Formula & Space group & System & Theory & Remark & Result \\
\hline
MoSi₂ & I4/mmm & defect pair of a molybdenum vacancy defect and a boron interstitial defect, in a hole beside the vacant site & r2SCAN + defect scattering theory & not checked against measurements; only the initial slope, as a whole at.% may add far less & residual resistivity in the dilute limit (averaged over directions) 469 μΩ cm per at.%; residual resistivity in the dilute limit (along a) 511 μΩ cm per at.%; residual resistivity in the dilute limit (along c) 385 μΩ cm per at.% \\
Pd₂Al₃ & P3̄m1 & defect pair of an aluminum vacancy defect and a nitrogen interstitial defect, vacancy on the 2d Al site, in a hole beside the vacant site & r2SCAN + defect scattering theory & not checked against measurements; another form may be the real one; only metastable, as the same atoms are lower as a pair; another form has nearly the same energy & residual resistivity in the dilute limit (averaged over directions) 36.9 μΩ cm per at.%; residual resistivity in the dilute limit (along a) 29.6 μΩ cm per at.%; residual resistivity in the dilute limit (along c) 51.7 μΩ cm per at.% \\
Ru₂Si & Pnma & defect pair of a ruthenium vacancy defect and a carbon interstitial defect, vacancy on the 4c Ru site whose nearest neighbor is Si at 2.44 Å, in another hole beside the vacant site & r2SCAN + defect scattering theory & not checked against measurements; less reliable, as a host atom has left its site & residual resistivity in the dilute limit (averaged over directions) 68.8 μΩ cm per at.%; residual resistivity in the dilute limit (along a) 95.8 μΩ cm per at.%; residual resistivity in the dilute limit (along b) 37.7 μΩ cm per at.%; residual resistivity in the dilute limit (along c) 73.0 μΩ cm per at.% \\
CuAl₂ & I4/mcm & Cl at a vacancy of Al near Al on Cu's site & PBEsol + defect scattering theory & not checked against measurements & residual resistivity in the dilute limit (averaged over directions) 13.8 μΩ cm per at.% \\